Computed values

4H-SiC covered by Si₀.₉Zr₀.₁O₂ | r2SCAN with hybrid band edges (remark: a learned potential made the glass) | VBO (barrier for holes): 3.555 eV